Relaxed structures from a DFT study of the In vacancy at the In core of the 30° Shockley partial in InP (F-43m)

They can include metastable forms and reference structures, such as a clean host or a free molecule. Learned potentials proposed many of the starting structures, and made any amorphous part.

The defect in the dipole's cell (In287P288, charge -1), relaxed in r2SCAN:
575
Lattice="22.3452 -20.4671 0.9988 21.172 20.4671 -0.9253 0 0 16.707" pbc="T T T"
P 13.004 9.795 -0.4
P 27.515 9.775 -0.257
In 15.431 10.644 -0.273
In 29.915 10.632 -0.342
P 15.458 13.203 -0.254
P 17.895 6.393 -0.221
P 25.149 6.374 -0.185
In 20.316 7.231 -0.184
In 27.56 7.216 -0.245
P 20.283 9.787 -0.207
In 22.698 10.631 -0.202
P 22.696 13.188 -0.17
In 25.102 14.036 -0.204
In 17.88 14.057 -0.177
P 22.821 2.97 -0.094
In 17.973 3.841 -0.146
In 25.233 3.816 -0.113
P 17.947 16.613 -0.087
P 25.127 16.593 -0.124
In 20.37 17.473 -0.068
In 15.863 0.445 0.04
In 22.964 0.416 0.046
P 13.524 -0.478 0.14
P 27.96 -0.397 0.082
In 20.712 -2.979 0.178
In 30.452 0.45 0.158
In 13.55 -3.035 0.292
In 28.031 -2.95 0.268
P 30.534 -7.219 0.4
P 32.987 -3.706 0.411
In 11.177 -6.57 0.479
In 32.943 -6.269 0.499
P 11.227 -4.052 0.489
P 8.739 -7.289 0.615
In 6.344 -3.007 0.731
In 35.439 -2.778 0.806
P 6.388 -0.442 0.866
In 4.051 0.47 0.984
P 42.937 -0.436 1.092
P 35.334 -0.261 1.101
In 40.528 0.416 1.157
P 4.404 3.005 1.236
In 6.855 3.836 1.3
P 6.92 6.392 1.419
In 35.811 3.875 1.477
P 35.968 6.435 1.538
P 9.974 -0.636 1.627
In 9.358 7.212 1.618
P 33.58 2.75 1.693
P 11.893 2.924 1.718
In 31.168 7.268 1.705
P 31.135 9.821 1.73
In 11.793 10.686 1.668
In 14.304 3.83 1.849
P 14.245 6.387 1.768
P 28.771 6.388 1.836
P 16.651 9.793 1.825
In 26.314 10.625 1.838
In 28.841 3.822 1.895
P 21.527 6.379 1.911
In 16.67 7.236 1.857
In 23.942 7.223 1.901
P 23.904 9.781 1.883
In 19.072 10.639 1.88
P 19.088 13.197 1.91
P 26.304 13.183 1.869
In 21.502 14.049 1.928
P 19.188 2.979 1.963
P 26.437 2.966 1.977
In 21.604 3.823 1.981
P 21.56 16.606 2.014
In 23.971 17.47 1.99
P 24.205 -0.435 2.13
In 12.244 0.412 2.143
In 19.357 0.429 2.144
In 26.62 0.408 2.097
In 21.926 -16.619 2.235
P 16.953 -0.424 2.19
P 19.528 -17.486 2.276
P 22.005 -14.059 2.326
In 24.418 -13.205 2.335
In 22.001 -6.387 2.341
P 21.939 -3.831 2.27
In 17.106 -2.978 2.301
In 24.358 -2.987 2.281
P 31.779 -0.243 2.253
In 17.191 -13.198 2.38
P 17.203 -10.638 2.417
P 24.45 -10.644 2.37
In 19.609 -9.791 2.369
In 26.87 -9.791 2.418
P 19.588 -7.233 2.356
P 26.873 -7.231 2.391
In 14.753 -6.405 2.443
P 14.711 -3.846 2.406
P 29.284 -3.802 2.372
In 31.681 -2.77 2.415
In 29.298 -6.358 2.465
In 9.962 -3.103 2.472
P 31.727 -10.681 2.565
In 12.376 -9.823 2.558
P 12.358 -7.269 2.603
P 34.156 -7.211 2.603
In 7.534 -6.44 2.711
In 36.582 -6.363 2.811
P 7.559 -3.886 2.769
In 7.82 0.431 2.797
P 36.63 -3.806 2.88
In 39.065 -2.973 2.995
P 2.964 -0.437 3.091
In 0.57 0.436 3.145
In 36.767 0.439 3.083
P 39.213 -0.415 3.189
P 8.135 2.931 3.372
P 37.081 2.985 3.512
In 32.406 3.877 3.608
In 34.762 7.252 3.635
In 10.593 3.729 3.745
P 10.585 6.312 3.73
P 32.356 6.435 3.782
In 13.002 7.221 3.838
P 13.004 9.793 3.776
In 29.929 10.65 3.826
In 27.562 7.233 3.92
P 27.525 9.792 3.919
In 15.427 10.655 3.9
P 15.445 13.218 3.912
In 30.148 0.397 4.04
P 15.53 2.973 3.975
P 30.027 2.979 3.986
In 17.959 3.821 4.036
P 17.89 6.378 3.957
P 25.154 6.379 3.988
In 20.311 7.225 3.994
P 20.286 9.784 3.97
In 22.702 10.634 3.975
P 22.713 13.195 4.005
In 17.87 14.058 3.994
In 25.123 14.051 3.972
P 25.188 16.615 4.05
P 22.82 2.972 4.079
In 25.227 3.82 4.051
P 17.931 16.617 4.078
In 20.351 17.473 4.106
P 20.593 -0.434 4.218
P 27.759 -0.447 4.238
In 15.666 0.428 4.241
In 22.993 0.42 4.204
P 23.127 -17.473 4.321
In 25.545 -16.611 4.331
In 18.298 -16.628 4.361
P 25.626 -14.054 4.428
In 20.789 -13.208 4.418
P 23.212 -7.239 4.437
In 18.378 -6.395 4.447
P 18.322 -3.839 4.382
P 25.576 -3.841 4.39
In 20.726 -2.987 4.352
In 28.003 -2.991 4.42
P 13.225 -0.434 4.369
P 18.384 -14.063 4.457
In 28.049 -13.207 4.498
P 20.812 -10.646 4.456
P 28.089 -10.646 4.518
In 15.996 -9.806 4.515
In 23.226 -9.797 4.454
P 15.975 -7.25 4.514
In 25.633 -6.396 4.465
In 13.477 -2.986 4.473
P 13.598 -10.665 4.613
In 30.516 -9.792 4.633
P 30.528 -7.223 4.576
P 32.963 -3.745 4.553
In 11.115 -6.362 4.665
In 32.947 -6.315 4.667
P 11.059 -3.767 4.683
P 8.734 -7.26 4.791
In 6.432 -3 4.9
In 35.404 -2.975 4.978
P 6.734 -0.439 4.99
In 4.285 0.428 5.125
P 35.697 -0.422 5.309
P 42.829 -0.431 5.257
In 40.42 0.436 5.292
P 4.443 2.983 5.402
In 6.881 3.818 5.457
In 35.956 3.879 5.625
P 6.931 6.38 5.582
In 33.487 0.658 5.683
P 35.962 6.434 5.72
P 33.525 3.147 5.819
In 9.363 7.21 5.787
In 11.795 10.678 5.846
P 11.844 2.889 5.926
In 31.151 7.263 5.87
P 31.132 9.817 5.901
In 14.277 3.799 6.039
In 28.815 3.835 6.042
P 14.231 6.364 5.95
P 28.756 6.394 6.011
In 16.659 7.224 6.031
P 16.647 9.786 5.994
In 26.312 10.619 6.016
P 19.196 2.977 6.138
P 21.53 6.377 6.087
In 23.944 7.219 6.076
P 23.903 9.776 6.061
In 19.069 10.635 6.053
P 19.088 13.195 6.076
P 26.298 13.175 6.053
In 21.503 14.049 6.096
In 23.976 17.48 6.145
P 26.418 2.972 6.153
In 21.61 3.821 6.159
P 21.566 16.609 6.173
P 16.975 -0.434 6.287
P 24.157 -0.444 6.323
P 31.333 -0.445 6.257
In 19.373 0.426 6.28
In 26.551 0.42 6.3
P 19.497 -17.478 6.444
In 21.906 -16.618 6.41
P 21.993 -14.059 6.501
In 24.406 -13.201 6.512
P 24.442 -10.643 6.546
In 19.605 -9.796 6.55
P 19.581 -7.238 6.541
In 21.994 -6.394 6.522
P 14.711 -3.857 6.533
P 21.929 -3.838 6.455
In 17.105 -2.988 6.457
In 24.346 -2.994 6.462
In 17.192 -13.198 6.556
P 17.197 -10.64 6.602
In 26.865 -9.799 6.598
P 26.861 -7.24 6.568
In 14.757 -6.414 6.6
In 29.287 -6.385 6.646
P 29.25 -3.825 6.551
In 31.69 -2.972 6.609
In 12.108 0.405 6.565
P 31.728 -10.684 6.739
In 12.373 -9.832 6.691
P 12.359 -7.279 6.692
P 34.157 -7.218 6.786
In 7.528 -6.455 6.9
In 9.928 -3.103 6.912
In 36.586 -6.38 7
P 7.528 -3.906 6.991
P 36.627 -3.816 7.09
In 39.072 -2.991 7.175
P 2.982 -0.423 7.171
In 0.577 0.437 7.242
In 7.681 0.447 7.223
P 39.249 -0.433 7.394
In 36.853 0.46 7.494
P 8.091 2.966 7.575
P 9.933 -0.628 7.738
P 37.075 3.009 7.729
In 34.762 7.275 7.826
In 10.561 3.748 7.942
P 10.575 6.325 7.909
In 32.343 3.91 7.963
P 32.35 6.46 7.956
In 12.997 7.221 8.016
P 13.005 9.792 7.954
In 29.915 10.627 8.002
P 15.56 2.978 8.15
P 17.897 6.391 8.132
In 27.555 7.217 8.11
P 20.284 9.786 8.145
P 27.515 9.775 8.099
In 15.432 10.644 8.074
P 15.459 13.206 8.089
In 25.103 14.035 8.149
P 29.984 2.999 8.153
In 17.976 3.839 8.209
In 25.226 3.816 8.244
P 25.146 6.373 8.171
In 20.319 7.23 8.17
In 22.699 10.629 8.152
P 22.696 13.188 8.182
In 17.884 14.051 8.168
P 17.954 16.609 8.249
P 25.127 16.592 8.228
In 30.134 0.456 8.322
P 22.817 2.968 8.263
In 20.377 17.475 8.277
P 20.545 -0.43 8.407
P 27.755 -0.444 8.393
In 15.867 0.444 8.396
In 22.954 0.414 8.402
P 23.129 -17.475 8.481
In 18.311 -16.622 8.549
In 25.552 -16.615 8.487
In 20.708 -2.984 8.531
P 13.527 -0.478 8.496
P 18.381 -14.06 8.636
P 25.627 -14.058 8.592
In 20.789 -13.209 8.597
P 20.813 -10.649 8.634
In 23.226 -9.8 8.634
P 23.212 -7.242 8.615
In 18.363 -6.39 8.626
In 25.631 -6.398 8.645
P 18.298 -3.831 8.561
P 25.573 -3.842 8.567
In 13.551 -3.036 8.646
In 27.996 -2.989 8.613
In 28.055 -13.222 8.665
P 28.089 -10.658 8.693
In 15.983 -9.798 8.696
P 15.955 -7.238 8.695
P 13.573 -10.632 8.79
In 30.516 -9.803 8.81
P 30.526 -7.232 8.756
In 11.177 -6.572 8.832
P 11.227 -4.053 8.844
P 32.973 -3.754 8.761
In 32.949 -6.332 8.854
P 8.739 -7.293 8.966
In 6.344 -3.008 9.084
In 35.416 -2.919 9.186
P 6.387 -0.443 9.215
In 4.049 0.469 9.328
P 42.929 -0.432 9.419
In 40.524 0.429 9.465
P 35.586 -0.378 9.559
P 4.403 3.003 9.587
In 6.855 3.834 9.653
P 6.92 6.39 9.773
In 35.913 3.884 9.854
P 35.965 6.437 9.9
P 9.973 -0.637 9.982
P 33.511 3.121 10.043
In 9.358 7.208 9.973
In 11.794 10.675 10.027
P 11.894 2.923 10.072
P 14.245 6.386 10.123
In 31.151 7.279 10.062
P 31.132 9.828 10.081
In 14.305 3.829 10.204
P 28.765 6.384 10.194
In 16.67 7.235 10.209
P 16.651 9.793 10.175
P 23.905 9.779 10.239
In 19.072 10.639 10.232
In 26.315 10.623 10.196
P 26.303 13.182 10.225
P 19.193 2.978 10.321
P 26.433 2.967 10.339
In 21.61 3.821 10.344
In 28.835 3.822 10.282
P 21.529 6.378 10.268
In 23.944 7.22 10.262
P 19.087 13.196 10.261
In 21.501 14.049 10.279
In 23.97 17.471 10.341
P 31.257 -0.45 10.414
P 21.559 16.608 10.363
P 16.96 -0.423 10.547
P 24.181 -0.441 10.496
In 12.244 0.411 10.497
In 19.366 0.429 10.507
In 26.583 0.413 10.488
P 19.515 -17.481 10.62
In 21.922 -16.621 10.581
P 21.932 -3.835 10.625
In 24.348 -2.993 10.642
P 21.998 -14.062 10.677
In 17.195 -13.196 10.739
In 24.414 -13.211 10.688
P 24.442 -10.652 10.723
In 19.607 -9.794 10.724
P 19.583 -7.237 10.71
P 26.855 -7.248 10.746
In 21.995 -6.391 10.696
P 29.231 -3.841 10.732
In 17.107 -2.979 10.656
In 33.51 0.661 10.737
P 17.199 -10.639 10.772
In 26.863 -9.806 10.773
In 14.754 -6.405 10.798
In 29.279 -6.396 10.827
P 14.712 -3.846 10.761
In 9.961 -3.104 10.826
In 31.651 -2.952 10.786
P 31.726 -10.685 10.921
In 12.378 -9.826 10.915
P 12.358 -7.272 10.957
P 34.162 -7.22 10.969
In 7.534 -6.443 11.064
P 7.558 -3.888 11.123
In 7.816 0.43 11.15
In 36.596 -6.392 11.172
P 36.654 -3.835 11.252
In 39.098 -3.003 11.349
P 2.962 -0.436 11.435
P 39.362 -0.455 11.547
In 0.569 0.438 11.482
In 36.969 0.381 11.638
P 8.133 2.93 11.726
P 37.093 2.961 11.898
In 34.779 7.259 12.018
In 10.591 3.727 12.099
P 10.583 6.311 12.085
P 13.003 9.791 12.136
In 32.396 3.976 12.188
P 32.35 6.508 12.151
In 13 7.219 12.194
In 29.93 10.647 12.187
P 15.53 2.973 12.329
P 17.889 6.38 12.31
P 25.16 6.375 12.348
In 20.31 7.227 12.348
In 27.569 7.226 12.293
P 20.284 9.786 12.323
P 27.527 9.786 12.276
In 15.429 10.645 12.255
In 22.7 10.636 12.329
P 15.45 13.204 12.275
In 25.12 14.053 12.326
P 22.833 2.972 12.442
P 30.049 2.965 12.352
In 17.959 3.822 12.39
In 25.243 3.815 12.431
P 22.71 13.197 12.359
In 17.874 14.048 12.352
P 17.94 16.602 12.443
P 25.184 16.617 12.404
In 20.356 17.469 12.462
P 20.608 -0.43 12.584
P 27.758 -0.449 12.608
In 15.667 0.428 12.595
In 23.013 0.42 12.592
In 30.154 0.39 12.575
P 23.122 -17.472 12.669
In 18.309 -16.629 12.726
In 25.542 -16.612 12.681
P 18.325 -3.836 12.737
P 25.572 -3.842 12.747
In 20.729 -2.984 12.711
P 13.225 -0.434 12.722
P 18.386 -14.064 12.814
P 25.625 -14.054 12.78
In 20.791 -13.209 12.773
P 20.812 -10.647 12.811
In 23.226 -9.798 12.809
P 23.21 -7.24 12.792
In 18.381 -6.392 12.803
In 25.631 -6.397 12.825
In 13.477 -2.986 12.827
In 27.998 -2.993 12.805
In 28.05 -13.206 12.852
P 28.09 -10.645 12.873
In 16.002 -9.801 12.875
P 15.978 -7.246 12.869
P 30.534 -7.22 12.933
P 32.99 -3.724 12.921
P 13.604 -10.66 12.97
In 30.518 -9.79 12.99
In 11.114 -6.362 13.018
In 32.954 -6.302 13.029
P 11.058 -3.767 13.036
P 8.734 -7.262 13.145
In 6.429 -3.001 13.253
P 6.727 -0.439 13.343
In 35.464 -2.957 13.36
In 4.277 0.429 13.478
P 42.88 -0.439 13.616
In 33.629 0.65 13.551
In 40.489 0.436 13.685
P 35.891 -0.469 13.788
P 4.439 2.984 13.754
In 6.878 3.819 13.811
P 6.931 6.381 13.936
In 35.964 3.866 14.038
P 35.981 6.43 14.088
In 9.362 7.212 14.142
P 33.571 3.111 14.249
In 11.791 10.69 14.202
P 11.842 2.889 14.279
P 14.23 6.363 14.304
In 31.156 7.273 14.273
P 31.133 9.825 14.266
In 14.275 3.799 14.391
P 21.53 6.38 14.441
P 28.77 6.376 14.373
In 16.658 7.224 14.385
In 23.945 7.221 14.432
P 16.646 9.784 14.352
P 23.903 9.778 14.413
In 19.068 10.635 14.409
In 26.313 10.62 14.37
P 19.087 13.194 14.439
P 26.297 13.176 14.405
P 19.196 2.98 14.491
P 26.454 2.966 14.522
In 21.611 3.824 14.514
In 28.866 3.808 14.45
In 21.502 14.049 14.453
P 21.564 16.608 14.534
In 23.974 17.48 14.502
P 16.976 -0.432 14.641
P 31.516 -0.359 14.647
In 19.373 0.429 14.637
P 24.219 -0.43 14.702
In 26.641 0.415 14.728
P 19.507 -17.474 14.807
In 21.912 -16.615 14.765
P 21.94 -3.829 14.812
In 17.106 -2.985 14.811
In 24.357 -2.983 14.826
P 22 -14.055 14.856
In 17.202 -13.193 14.92
In 24.411 -13.196 14.866
P 24.448 -10.637 14.9
In 19.612 -9.789 14.906
P 19.588 -7.231 14.896
P 26.872 -7.229 14.922
In 22.001 -6.385 14.879
P 14.713 -3.854 14.886
P 29.278 -3.803 14.907
In 12.105 0.404 14.918
P 17.206 -10.634 14.958
In 12.375 -9.827 15.049
In 26.87 -9.789 14.953
P 12.36 -7.275 15.045
In 14.759 -6.411 14.955
In 29.297 -6.361 15.003
In 31.713 -2.892 14.975
P 31.728 -10.682 15.095
P 34.153 -7.206 15.149
In 7.528 -6.455 15.254
P 7.527 -3.905 15.344
In 9.926 -3.102 15.265
In 36.588 -6.386 15.364
P 36.64 -3.841 15.467
In 39.073 -2.989 15.536
P 2.989 -0.424 15.534
In 0.586 0.437 15.619
In 7.677 0.447 15.577
P 39.335 -0.444 15.769
P 8.088 2.967 15.928
In 36.927 0.396 15.985
P 9.93 -0.627 16.091
P 37.106 2.984 16.115
In 34.762 7.285 16.185
In 10.559 3.748 16.295
P 10.574 6.326 16.262
P 32.372 6.429 16.325
In 12.996 7.224 16.369
P 15.558 2.979 16.502
P 30.066 2.985 16.536
In 32.47 3.857 16.454
P 23.132 -17.473 16.839
In 25.553 -16.613 16.842
P 20.552 -0.426 16.759
In 18.308 -16.623 16.92
P 25.63 -14.055 16.947
P 18.302 -3.827 16.915
P 25.605 -3.819 16.92
P 18.398 -14.058 16.994
In 20.798 -13.202 16.954
In 28.057 -13.216 17.019
P 28.093 -10.651 17.047
P 20.824 -10.641 16.989
In 23.236 -9.788 16.988
P 15.959 -7.233 17.049
P 23.227 -7.229 16.969
In 18.367 -6.385 16.98
In 25.648 -6.377 17
P 13.578 -10.622 17.143
In 15.987 -9.792 17.05
In 30.518 -9.788 17.164
